Calculated properties

| formula | symmetry | functional | remark | E_f [eV atom⁻¹] |
|---|---|---|---|---|
| InTl2H3F6 | #12 | PET-MAD-S 1.6 (machine-learned potential) | - | -1.77 |
| MgCdGe2BiAs3 | #1 | DFT-r2SCAN | doubtful: it includes the strain energy of another functional's geometry | -0.15 |
| Sn2Cu2Ni3Co | #69 | rVV10 | doubtful: it includes the strain energy of another functional's geometry | 0.00 |
| Sc2TeS2 | #9 | DFT-HSE06 | - | -1.83 |
| ScBa2AsO6 | #225 | DFT-PBEsol | - | -2.67 |
| GaAlCr2S6 | #8 | rVV10 | - | -0.92 |
| Ge2S3Te | P3m1 | DFT (LDA) | doubtful: it includes the strain energy of another functional's geometry | -0.20 |
| CoGeSi | #216 | DFT-r2SCAN | - | -0.17 |